NaLiBr2 (space group Pmn21) by HSE06 hybrid DFT → calculated bandgap energy 5.25 eV
tetragonal TcAlGe (space group P4/nmm, tetragonal) by r2SCAN meta-GGA → E_f -0.41 eV/atom
BiAsO4 (space group I41/amd) by r2SCAN meta-GGA → hole effective mass in the heaviest direction 5.53 m₀, separation ΔE between the top valence band and the next lower band at the hole band edge 0.39 eV, closest approach in energy of the next band to the lowest conduction band in the vicinity of the CBM 0.00 eV, minimum splitting between the top two valence bands near the VBM 0.00 eV, energy separation between the CBM and the opposite-spin conduction band edge 0.00 eV, magnitude of the exchange splitting of the valence band edge 0.00 eV
cubic Ca₈Pd₇ (space group Pm-3m, cubic) by r2SCAN, from the optical spectrum → Drude plasma energy ħω_p 3.49 eV
LiCaSb (space group P-62m) by r2SCAN meta-GGA → cell volume per atom 25.1 Å³/atom
ZnO by DFT (PBEsol) → calculated minimum direct band gap 0.71 eV [expt.: band gap = 3.4 eV (298 K)]
orthorhombic TlInBr₂ (space group Pmmn, orthorhombic) by DD-RSH-CAM with spin-orbit coupling → calculated bandgap energy 2.41 eV
orthorhombic Na₂AuP (space group Cmcm, orthorhombic), temperature: 300 by Boltzmann equation in PET-MAD (on a structure that the potential relaxed and DFT didn't) → average κL at room temperature (MLIP, BTE) 1.30 W/m·K, largest eigenvalue of the κl tensor at room temperature (MLIP + BTE) 1.30 W/m·K, lattice thermal conductivity along the least conductive direction at room temperature (BTE, machine-learned potential) 1.20 W/m·K, κL anisotropy (max/min) at room temperature from the phonon BTE with an ML potential 1.04, MLIP-BTE average κ_lat at room temperature with no isotope scattering 1.30 W/m·K, MLIP-predicted mean relative line width of the phonon modes at room temperature from the Peierls-Boltzmann equation 5.6 %
La2ThBe3Si3 (space group P63/mcm) by r2SCAN meta-GGA → calculated bandgap energy 0.00 eV
rhombohedral La₂CoGaO₆ (space group R-3, rhombohedral), temperature: 300 by r2SCAN+U → four-phonon contribution to the total scattering rate of heat-carrying phonons at room temperature (BTE, r2SCAN+U) 15 %, MFP above which phonons contribute half of κL at room temperature from the Boltzmann transport equation with r²SCAN+U 5.1 nm
Sr2As (space group R-3m) by r2SCAN+rVV10 → calculated bandgap energy 0.00 eV
Sc2AlN (space group P63/mmc) by r2SCAN+rVV10 → E_f -1.28 eV/atom
monoclinic Na₂SnS₃ (space group C2/m, monoclinic) by r2SCAN+rVV10 → D_calc 3.46 g cm⁻³, atomisation energy per atom 3.55 eV/atom [expt.: Na2SnS3 (α (low-temperature), monoclinic, C2/c): density = 3.39 g/cm³ (experimental density)]
LiRu3Al4 (space group Pmmm) by r2SCAN meta-GGA → phonon contribution to the resistivity at room temperature along the best-conducting axis 11.91 μΩ-cm, electrical resistivity anisotropy ratio (max/min) 1.47, r2SCAN electron-phonon resistivity at 77 K in the Ziman approximation 1.98 μΩ-cm, temperature coefficient of the phonon-limited resistivity at room temperature in r2SCAN 0.378 % per K, r2SCAN Drude scattering time τ at room temperature 15.2 fs, plasma energy ħω_p (r2SCAN) 4.81 eV
orthorhombic MgPtAl₂ (space group Cmcm, orthorhombic) by r2SCAN, for the best-conducting or the mean polarisation → lowest plasmon energy (best-conducting or mean polarization) 17.61 eV
trigonal RbLa₂PaO₆ (space group P-3m1, trigonal), temperature: 300 by Boltzmann equation in PET-MAD, on a structure that the potential relaxed and DFT didn't → wave-like tunneling fraction of κL at room temperature from the Boltzmann transport equation with a machine learning potential 12 %, proportion of heat-carrying phonon scattering due to 4-phonon interactions at room temperature (Peierls-Boltzmann equation, machine-learning force field) 13 %, MLIP-BTE mean free path Λ50 at 50% thermal conductivity accumulation at room temperature 9.9 nm
tetragonal Na₂Zn(N₃)₄ (space group I-42m, tetragonal) by r2SCAN meta-GGA → D_calc 1.61 g cm⁻³, atomisation energy per atom 3.90 eV/atom
sulvanite-type Cu₃TaS₄ (space group P-43m, cubic) by r2SCAN meta-GGA → hole effective mass in the heaviest direction 0.99 m₀, separation ΔE between the top valence band and the next lower band at the hole band edge 0.00 eV, closest approach in energy of the next band to the lowest conduction band in the vicinity of the CBM 0.46 eV, minimum splitting between the top two valence bands near the VBM 0.00 eV
cubic KHgBi (space group F-43m, cubic) by DFT (PBEsol) → phonon contribution to the resistivity at room temperature along the best-conducting axis 56.51 μΩ-cm, electrical resistivity anisotropy ratio (max/min) 1.00, phonon-limited electrical resistivity at 77 K from the Ziman formula 13.18 μΩ-cm, relative temperature coefficient of the electron-phonon resistivity, d(ln ρ)/dT, at room temperature 0.34 % per K, electron momentum relaxation time at room temperature (Drude model) 22.9 fs, Drude plasma frequency ωp from PBEsol 1.94 eV
orthorhombic LuPtGe (space group Pnma, orthorhombic) by r2SCAN meta-GGA → solar absorptivity of a planar surface 49 %, plasmonic figure of merit −ε′/ε″ at 633 nm 0.00, reflectance R at λ = 633 nm 42 %, light transmittance τv of a layer of thickness 10 nm under daylight illumination 33 %, ΔR between polarizations at 633 nm 22 points
monoclinic Li₂NbO₃ (space group C2/m, monoclinic) by r2SCAN meta-GGA → magnetic moment 0.00 Bohr magnetons per atom
orthorhombic HfZnAl (space group Imma, orthorhombic) by r2SCAN meta-GGA → E_f -0.43 eV/atom
tetragonal Y₂SnTe (space group P4/mmm, tetragonal) by r2SCAN meta-GGA → phonon-limited resistivity at room temperature along the most conductive direction (r2SCAN) 23.40 μΩ-cm, resistivity anisotropy ρ_max/ρ_min (r2SCAN) 1.1, r2SCAN electron-phonon resistivity at 77 K in the Ziman approximation 4.33 μΩ-cm, temperature coefficient of the phonon-limited resistivity at room temperature in r2SCAN 0.35 % per K, r2SCAN Drude scattering time τ at room temperature 27.8 fs, plasma energy ħω_p (r2SCAN) 2.66 eV
LiNbO3-type ZnTiO₃ by r2SCAN meta-GGA → clamped-ion dielectric permittivity ε(∞) 5.52, lowest optical phonon frequency at Γ 127 cm-1, highest zone-centre vibrational frequency including the LO shift 790 cm-1, average frequency of the IR-active modes 206 cm-1